RPBE run on silver grain boundary diffusion in fcc gold at the Σ9 (221)[11̄0] symmetric tilt GB (remark: the same calculation in r2SCAN missed its lab check) finished: energy change on segregation from the lowest-energy site in bulk Au (negative if energetically favourable) = -0.03 eV